Calculated properties

According to GGA-PBEsol, nickel monotelluride (NiTe) [#63] has a density of 8.742 g/cm³, a mean distance to the nearest neighbour of 2.612 Å, a lattice constant a of 3.969 Å, a lattice constant b of 6.883 Å, a lattice constant c of 5.182 Å and a mean distance from the Ni site to its 8 nearest neighbours of 2.623 Å. When NiTe (NiAs type, P63/mmc) is measured, the density is 8.08 g/cm³ (powder, pycnometry).